crystal, space group, method, average Bader volume per Bi atom [Å3], average Bader volume per Se atom [Å3]
rhombohedral Bi₂Se₃, R3̄m, r2SCAN+rVV10, 24.2, 32.3